InB3P4 (P3m1); vdW-DF-cx; density of states within about 0.2 eV of the Fermi energy: 0.173 states/eV per atom